Mg5VO6 (space group C2/m), at 300 K by r2SCAN+U => median free path ℓ of the phonons that carry heat 66 nm, median phonon group velocity (heat-carrying modes) 5.5 km/s, median τ of heat-carrying phonons 11 ps
SbBO4 (space group I41/amd), at 300 K by r²SCAN => median free path ℓ of the phonons that carry heat 73 nm, median phonon group velocity (heat-carrying modes) 4.3 km/s, median τ of heat-carrying phonons 17 ps
Nb₅B₆ (space group Cmmm), at 300 K by r²SCAN => median free path ℓ of the phonons that carry heat 220 nm, median phonon group velocity (heat-carrying modes) 4.0 km/s, median τ of heat-carrying phonons 52 ps
La2MgZnS5 (space group Cmc21), at 600 K by r²SCAN => median free path ℓ of the phonons that carry heat 17 nm, median phonon group velocity (heat-carrying modes) 2.7 km/s, median τ of heat-carrying phonons 5.3 ps
SbAsP₂ (space group Cm), at 300 K by r2SCAN+rVV10 => median free path ℓ of the phonons that carry heat 61 nm, median phonon group velocity (heat-carrying modes) 2.2 km/s, median τ of heat-carrying phonons 24 ps
Cs₂CuNbSe₄ (space group Fddd), at 300 K by r2SCAN+rVV10 => median free path ℓ of the phonons that carry heat 10 nm, median phonon group velocity (heat-carrying modes) 1.5 km/s, median τ of heat-carrying phonons 6.7 ps
Sr₄Mn₃O₈Cl₂ (space group I4/mmm), at 300 K by r2SCAN+U+rVV10 => median free path ℓ of the phonons that carry heat 19 nm, median phonon group velocity (heat-carrying modes) 3.1 km/s, median τ of heat-carrying phonons 6.5 ps
ordered Ba₀.₈Ca₀.₂Se (space group R-3m), at 300 K by r2SCAN+rVV10 => median free path ℓ of the phonons that carry heat 22 nm, median phonon group velocity (heat-carrying modes) 1.7 km/s, median τ of heat-carrying phonons 14 ps
Ca₂Sn₃O₈ (space group P6₃mc), at 300 K by r²SCAN => median free path ℓ of the phonons that carry heat 47 nm, median phonon group velocity (heat-carrying modes) 2.7 km/s, median τ of heat-carrying phonons 16 ps
Eu₂BrClF₂ (space group P4mm), at 300 K by r²SCAN => median free path ℓ of the phonons that carry heat 13 nm, median phonon group velocity (heat-carrying modes) 1.9 km/s, median τ of heat-carrying phonons 6.7 ps
CuGe₂P₃ (space group Cc), at 300 K by r²SCAN => median free path ℓ of the phonons that carry heat 300 nm, median phonon group velocity (heat-carrying modes) 3.1 km/s, median τ of heat-carrying phonons 89 ps
Ca₂TiO₄ (space group Fddd), at 300 K by r²SCAN => median free path ℓ of the phonons that carry heat 21 nm, median phonon group velocity (heat-carrying modes) 3.5 km/s, median τ of heat-carrying phonons 5.2 ps
Ag₂As₂Se₅ (space group C2/m), at 300 K by r2SCAN+rVV10 => median free path ℓ of the phonons that carry heat 7.0 nm, median phonon group velocity (heat-carrying modes) 1.4 km/s, median τ of heat-carrying phonons 5.5 ps
CoNb₂S₆ (space group P-1), at 600 K by r2SCAN+rVV10 => median free path ℓ of the phonons that carry heat 15 nm, median phonon group velocity (heat-carrying modes) 2.7 km/s, median τ of heat-carrying phonons 4.7 ps
AuIrS₂ (space group R-3m), at 600 K by r²SCAN => median free path ℓ of the phonons that carry heat 56 nm, median phonon group velocity (heat-carrying modes) 2.5 km/s, median τ of heat-carrying phonons 21 ps
Bi₂NiPtO₆ (space group R3), at 600 K by r2SCAN+U => median free path ℓ of the phonons that carry heat 26 nm, median phonon group velocity (heat-carrying modes) 2.2 km/s, median τ of heat-carrying phonons 11 ps